{"formula": "CuInSn", "sg": "Fmm2", "xc": "PET-OMAD-S (machine-learned potential)", "volume per atom [Å³/atom]": 21}
{"formula": "Ba2Al2O5", "sg": "P4/mmm", "case": "at 20 GPa", "xc": "r²SCAN", "volume per atom [Å³/atom]": 12}
{"formula": "HfNi2Si2", "sg": "I4/mmm", "case": "+0.75% uniaxial strain along [100]", "xc": "PET-OMat-S (machine-learned potential)", "volume per atom [Å³/atom]": 14}
{"formula": "ZnAg2Cl4", "sg": "Aem2", "xc": "GFN1-xTB (tight binding)", "volume per atom [Å³/atom]": 27}
{"formula": "C10H6As4O4", "sg": "Fmmm", "case": "under biaxial strain of +1.2% in the (001) plane", "xc": "rVV10", "volume per atom [Å³/atom]": 15}
{"formula": "Ni2InSn", "sg": "Ama2", "case": "at 4 GPa", "xc": "HSE06", "volume per atom [Å³/atom]": 16}
{"formula": "SnAlAuSe4", "sg": "C2", "case": "atomic ordering with C2 symmetry", "xc": "SevenNet-0 (machine-learned potential)", "volume per atom [Å³/atom]": 27}
{"formula": "Pd5AuIn3", "sg": "P63/mcm", "case": "at 2.5 GPa", "xc": "PET-OMat-S (machine-learned potential)", "volume per atom [Å³/atom]": 17}